Calculated properties

rev-vdW-DF2 gives HBr* → Br* + H* on Br-precovered Mo(110) (6.2 Br atoms/nm²) (cell cross-section 1.12 nm^2) (remark: this method missed its lab check on clean surfaces' barriers; any barrier to entering the layer is left out; the saddle is mainly another motion than the bond's breaking) an energy of the transition state relative to the gas-phase reactant of -0.39 eV.

PBEsol gives a 6-atom Ni cluster on graphene (unreacted with the surface) (remark: the same calculation in r2SCAN+rVV10 missed its lab check) an energy of the heaped or upright form less the flat-lying form of -1.11 eV.

HSE06 on r²SCAN geometries predicts that a Zn atom (bonded to 5 O at 1.92 to 2.30 Å) in amorphous InGaZnO$_{4}$ with a low mass density of 5.53 g cm⁻³ (quenched structure 5, no defects) (remark: such values missed their lab check; a learned potential made the glass) has a quadrupole coupling C_Q of ⁶⁷Zn of 16.8 MHz.

PBE0-D3(BJ)//ωB97X-D3(BJ) predicts that the gas-phase dissociative ionization e⁻ + GeH3(OSiMe3) → GeH3 + OSiMe3⁺ (rearranged) + 2 e⁻ (remark: not checked against measurements) has a thermochemical threshold energy at 0 K of 10.29 eV.

B3LYP-D4/C-PCM with no outer waters gives [Ga(C$_{2}$F$_{3}$O$_{2}$)(H$_{2}$O)$_{5}$]²⁺(aq) (octahedral, singlet, ligand bound by 1 carboxyl O; ligand, in any protonation state: trifluoroacetate) a highest harmonic wavenumber of 3786 cm-1.

ωB97M-V//r²SCAN+rVV10 predicts that the reaction N-MoF5* + N2H4 → N-MoF4(NHNH2)* + HF (co-reactant's ligand exchange; following N-H* + MoF6 → N-MoF5* + HF; the grafted Mo is bonded to one N of the surface; one surface proton has also moved) on β-Si$_{3}$N$_{4}$(0001) bearing 6.0 NH$_{2}$ groups and 6.0 NH groups per nm² (periodic surface cell, 1.50 nm²) (remark: r2SCAN+rVV10 missed its lab check on barriers; a higher saddle may lie on the way; its electronic state is in doubt; the saddle covers only a later part of the step) has a reverse barrier (from the adsorbed products) of 0.55 eV and an overall barrier (largest rise from any state to a later one, desorption included) of 1.01 eV.

transition-state theory on ωB97M-V//r²SCAN+rVV10 predicts that the reaction SiH4(g) → SiH3* + H* (dissociative adsorption) at the two atoms of one dimer (bare Ge and bare Ge) on Si(001)-(2×1):H surface, apart from the reacting sites (periodic surface cell, 2.36 nm²) (remark: r2SCAN+rVV10 missed its lab check on barriers) has a log10 of the rate of crossing the barrier in s⁻¹ (from the gas at 1 Torr, per free site, 400 °C) of 0.5, a log10 of the rate of crossing the barrier in s⁻¹ (from the gas at 1 Torr, per free site, 600 °C) of 1.2, a log10 of the rate of crossing the barrier in s⁻¹ (from the gas at 1 Torr, per free site, 800 °C) of 1.6, a log10 of the rate of crossing the barrier in s⁻¹ (from the gas at 1 Torr, per free site, 1000 °C) of 2.0, a log10 of the rate constant of crossing the barrier in s⁻¹ (from the adsorbed state, 400 °C) of 7.1 and a log10 of the rate constant of crossing the barrier in s⁻¹ (from the adsorbed state, 600 °C) of 8.2.

transition-state theory on optB88-vdW//r²SCAN+rVV10 predicts that the reaction CF3C2H4SH → C3H4F3S* + H* (by S-H scission, on the surface's metal atoms) on clean TiN(100) surface (supercell area 1.16 nm², p$_{gas}$ = 10 Pa) (remark: r2SCAN+rVV10 missed its lab check on sticking probabilities; a structure isn't fully relaxed; assumes that the H is carried off) has a log10 of the net rate per site in s⁻¹, ignoring competing reactions (150 °C) of 4.2, a log10 of the net rate per site in s⁻¹, ignoring competing reactions (250 °C) of 3.6, a log10 of the net rate per site in s⁻¹, ignoring competing reactions (350 °C) of 3.0 and a log10 of the net rate per site in s⁻¹, ignoring competing reactions (450 °C) of 2.5.

r²SCAN+rVV10 predicts that a surface O atom (bonded to H and Si, and to Al of the adsorbate; donating an H bond to O; 0.1 Å below the adsorbate-free surface's top heavy atom) beside intact adsorbed AlBr3 on α-cristobalite SiO2(101) with 4.9 single silanols per nm² (coverage 0.61 per nm²) has a bond length O-H of 0.99 Å, a bond length O-Si of 1.70 Å, a bond length O-Al (to the adsorbate) of 1.87 Å and a hydrogen-bond length from H to its acceptor (donated to O) of 1.91 Å.

PBE0-D3(BJ) gives the gas-phase reaction SiH4 + H2S → SiH3(SH) + H2 (remark: not checked against measurements) a reaction enthalpy at 298 K of -38.3 kJ/mol and a reaction entropy at 298 K and 1 bar of -7 J/(mol K).

HSE06 gives interstitial N next to interstitial N in monoclinic HfO2 [P21/c] (charge -1, spin 1/2, about Ci symmetry, nucleus: O with 4 Hf at 2.15 to 2.26 Å, 4.54 Å from the atom with the most spin, mean of 2 alike) an isotropic ¹⁷O hyperfine coupling a of -2.54 MHz, an axial ¹⁷O hyperfine coupling b (A∥ = a + 2b) of -0.51 MHz, a quadrupole coupling eQVzz/h of ¹⁷O of -0.84 MHz, a field-gradient asymmetry η of 0.86, a net spin on the atom (in its Voronoi cell) of 0.003 electrons and a net p spin on the atom (in its PAW sphere) of 0.002 electrons.

a collision-limit estimate on PBE0-D3(BJ) with Lindemann falloff gives the gas-phase reaction AlClF2 → AlClF + F (remark: not checked against measurements) a log10 of an upper bound on the rate constant in s⁻¹ (300 °C, in 100 Pa of N2) of -41.7.

PBE0-D3(BJ)/SMD//B3LYP-D4 predicts that the aqueous cleavage of the Si-Cl bond of SiCl2(OH)-Cl by water (helped by HF) (3 further explicit waters, etchant at 1 mol/L, associative path) (remark: this method missed its lab check; the change with temperature is unreliable) has a log10 of the Eyring rate per bond in s⁻¹ (80 °C, 1 mol/L of etchant) of 3.7.

r²SCAN+rVV10 gives SiH3(NMe2) adsorbed on a free monolayer of MoS2 (molecularly adsorbed at 0.72 per nm²) a shortest nonbonded distance from adsorbate H to surface S of 2.92 Å and a largest change in Si-N bond length on adsorption of 0.010 Å.

PBEsol predicts that the Al vacancy on Al/Au-terminated fluorite AuAl2(110) (unreconstructed) (remark: not checked against measurements; this ideal face wouldn't be stable in equilibrium) has an effective formation energy (against the bulk, stoichiometric crystal at 300 °C) of 0.72 eV.

PBEsol on HSE06 geometries gives Pd on Si's site next to interstitial H in diamond cubic Si [Fd-3m] (charge 0, spin 1/2, about C1 symmetry, nucleus: Si with 4 Si at 2.34 to 2.36 Å, 5.97 Å from the atom with the most spin) (remark: the isotropic part lacks core polarization) an isotropic ²⁹Si hyperfine coupling a of -20.7 MHz and an axial ²⁹Si hyperfine coupling b (A∥ = a + 2b) of -3.85 MHz.

unimolecular rate theory on ωB97M(2)//PBE0-D3(BJ) predicts that gaseous TaBr5 (10 Pa in 100 Pa of N2) (remark: the same calculation in ωB97M-V missed its lab check on main-group rates) has a log10 of an upper bound on the total one-step unimolecular decomposition rate in s⁻¹ (100 °C) of -21.3, a log10 of an upper bound on the total one-step unimolecular decomposition rate in s⁻¹ (200 °C) of -13.2, a log10 of an upper bound on the total one-step unimolecular decomposition rate in s⁻¹ (300 °C) of -8.0, a log10 of an upper bound on the total one-step unimolecular decomposition rate in s⁻¹ (400 °C) of -4.5 and a temperature at which an upper bound on the total one-step unimolecular decomposition rate reaches 0.01 s⁻¹ of 505 °C.

r2SCAN gives [001](110) slip in tin dioxide [No. 136] (interlayer distance across the slip plane: 0.75 Å) a slip vector length of 3.201 Å.

rev-vdW-DF2 gives IrF$_{5}$ adsorbed on the Al/Ir-terminated IrAl(110) surface (remark: this method missed its lab check on binding energies; some starts fell apart, so it may be short-lived) a harmonic free energy of adsorption at 10 Pa (200 °C) of -4.46 eV, a harmonic free energy of adsorption at 10 Pa (300 °C) of -4.15 eV and a harmonic free energy of adsorption at 10 Pa (400 °C) of -3.84 eV.

HSE06 on r²SCAN geometries predicts that an O atom (bonded to 3 In and 1 Ga; 2.70 Å from the defect) at an O vacancy holding one H (charge +1; as H on metal; the missing O was bonded to 3 In; nearest metals In at 2.1 Å, In at 2.1 Å, In at 2.1 Å, Ga at 3.5 Å and In at 3.8 Å) in amorphous InGaZnO_x (In/Ga/Zn molar ratio 3/1/1) (remark: such values missed their lab check; a learned potential made the glass) has a quadrupole coupling C_Q of ¹⁷O of 2.51 MHz.

r²SCAN+rVV10//rev-vdW-DF2 gives Cl adatom on Rh(111) (remark: the same calculation in rev-vdW-DF2 missed its lab check; the slab's lower magnetic state isn't used) an adsorption energy (negative if bound) of -3.81 eV and a formation energy (against HCl(g) and H2(g)) of -1.54 eV.

optB88-vdW//r²SCAN+rVV10 gives the reaction [C4H12NSi]* + Ru(tmm)(CO)3 → [C4H12NSi]Ru(tmm)(CO)2* + CO (Ru(tmm)(CO)3 = tricarbonyl(trimethylenemethane)ruthenium) at a full inhibitor layer of bis(dimethylamino)dimethylsilane (bound by SiMe2(NMe2)2 + H* → SiC4H12N* + C2H7N; 1.9 per nm²) on native-oxide model for ruthenium consisting of a disordered RuO$_{2}$ layer on Ru(0001) with 3.8 OH per square nanometre (simulation cell cross-section 1.57 nm²) (remark: not checked against measurements; its electronic state is in doubt; one patch of a glass that a learned potential made) a reaction energy (from the separated reactants to the adsorbed products) of 0.66 eV and a reaction energy (from the separated reactants to the separated products) of 0.69 eV.

optB88-vdW//PBE0-D3(BJ) gives the gas-phase reaction CH3C(CH2)NC(CH3)NCCH2 → CH3C(CH2)NCCH2 + CH2CNH (remark: the same calculation in ωB97M-V missed its lab check on main-group barriers) an activation enthalpy at 298 K (one step) of 204.8 kJ/mol.

r2SCAN predicts that the antiphase boundary on (1 1 0) with displacement vector 1/2[1 -1 0] in L12 Al3Lu has a radius of the largest interstitial hole, to the nearest nucleus of 2.09 Å.